Computed values

tetragonal Ca-Zn-Ga-Al compound Ca<sub>2</sub>Zn<sub>4</sub>Ga<sub>3</sub>Al (P-4m2)
functional: r2SCAN meta-GGA
ε<sub>2</sub>^inter(3 eV): 17
ε<sub>2</sub>^inter(5 eV): 5.3

tetragonal Sc-Ir-Pd-Ga compound ScIrPdGa (I-4m2)
functional: r2SCAN meta-GGA
ε<sub>2</sub>^inter(3 eV): 12
ε<sub>2</sub>^inter(5 eV): 12

orthorhombic Dy-Tl compound Dy<sub>2</sub>Tl (Pmmn)
functional: r2SCAN meta-GGA
ε<sub>2</sub>^inter(0.5 eV): 41
ε<sub>2</sub>^inter(0.75 eV): 33
ε<sub>2</sub>^inter(1 eV): 29
ε<sub>2</sub>^inter(1.25 eV): 28
ε<sub>2</sub>^inter(1.5 eV): 27
ε<sub>2</sub>^inter(2 eV): 17

Y2Zn4GaAl3 (P-4m2)
functional: r2SCAN meta-GGA
ε<sub>2</sub>^inter(0.5 eV): 31
ε<sub>2</sub>^inter(0.75 eV): 20
ε<sub>2</sub>^inter(1 eV): 25
ε<sub>2</sub>^inter(1.25 eV): 26
ε<sub>2</sub>^inter(1.5 eV): 29
ε<sub>2</sub>^inter(2 eV): 27